First-principles data

Calculations on C$_{2}$H$_{12}$In$_{2}$N$_{2}$ in P2$_{1}$/c with B3PW91 yield a calculated smallest direct gap of 5.652 eV.
Calculations on C$_{12}$H$_{8}$O$_{4}$S$_{4}$ in C222$_{1}$ ((001) biaxial strain, ε = +1.2%) with r2SCAN+D3(BJ)-ATM yield an energy relative to the unstrained cell of 0.497 meV/atom and a mean in-plane stress, positive in tension of 0.571 GPa.
With MACE-MPA-0 (machine-learned potential), we obtain for BaAl$_{2}$TiO$_{6}$ in R$\bar{3}$ (R$\bar{3}$ configuration, 33% heteroatomic pairs) an energy relative to the R-3 order with 67% unlike pairs of 46.33 meV/atom.
With HSE06+D3, we obtain for C6Al2Cl10N2S4 in P-1 (+2% uniaxial strain along [001], other dimensions held) a calculated band gap of 1.52 eV.
With r2SCAN, we obtain for Cu$_{3}$BiTe$_{4}$ in C2/m a mean distance from the Cu site to its first shell of neighbours of 2.729 Å.
Calculations on Nb$_{2}$Mn in P$\bar{3}$m1 with PET-OMat-S (machine-learned potential) yield a formation energy of -0.02 eV/atom.
Calculations on Li$_{3}$SbO$_{4}$ in C2/m with PBEsol yield a static dielectric constant of 13.2.
Calculations on SrBiFeNbO$_{6}$ in R3 with PBE0-1/3 yield a magnetic moment of 0.40 μB/atom.